Calculated properties

| compound | symmetry | theory | net moment [μB/atom] |
|---|---|---|---|
| La2CoGa | P21/m | r2SCAN | 0.00 |
| Ba5Sr2Zn | No. 55 | r2SCAN | 0.11 |
| CoRhIr4 | No. 59 | r2SCAN | 0.00 |
| Rb4KU3O12 | No. 229 | r2SCAN | 0.05 |